DFT-LDA gives the (100) surface plane of monoclinic Co2GeSi in P21 (d_slab = 4.5 Å) (remark: doubtful: it includes the strain energy of another functional's geometry) a surface energy of 1.86 J/m2.
PBE+D3(BJ) predicts that the (110) surface plane of monoclinic AlIn4N5 in C2/m (d_slab = 12.1 Å) (remark: doubtful: it includes the strain energy of another functional's geometry) has a surface energy of 2.10 J/m2.